First-principles data

With GGA-PBEsol, we obtain for KOCN (potassium isocyanate) (space group Pnma) a mass density of 1.72 g/cm^3. Calculations on PaOsPO (space group P4/nmm) with r²SCAN yield a magnetic moment of 0.0 Bohr magnetons per atom. Calculations on Mg2RhH6 (space group Fm-3m) with isotropic Eliashberg theory in PBEsol yield an isotropic Migdal–Eliashberg critical temperature of 68.4 K. With r²SCAN, we obtain for Rb3(N3)Cl2 (space group C2/m) an orientation-averaged dn/dp of 32.47 10⁻³ per GPa and a largest Brillouin scattering figure of merit n⁷p²/ρv of 833.8 10⁻⁹ m² s/kg. Calculations on HCl (hydrogen chloride) (space group P63/mcm) with r2SCAN+rVV10 yield a main component Vzz of the chlorine EFG tensor of 30.30 10²¹ V/m², an asymmetry parameter of the electric field gradient at the chlorine site of 0.09, a ³⁵Cl nuclear quadrupole resonance frequency of 29.96 MHz and a magnitude of the quadrupole coupling constant (QCC) of ³⁵Cl of 59.85 MHz. Calculations on alpha-Bi2O2(SeO3) with HSE06, on the structure from r2SCAN yield a high-frequency dielectric constant (HSE06) of 4.43. Calculations on CaMg2As2 (space group P-3m1) with a calculation of effective masses (r2SCAN on HSE06's structure, without spin-orbit coupling) yield an average hole effective mass (r2SCAN) of 0.42 mₑ, an electron effective mass for density of states calculations of 1.59 mₑ, an electron effective mass in the lightest direction of 0.29 mₑ, a maximum directional electron effective mass of 2.28 mₑ, an energy separation to the next conduction band at the CBM of 2.06 eV and a density of states effective mass of holes mdh of 0.55 mₑ. With r2SCAN+rVV10, for the best-conducting or the mean polarisation, we obtain for SrBiI (space group P4/nmm) a lowest plasmon energy for the most conductive or the average polarisation of 2.52 eV.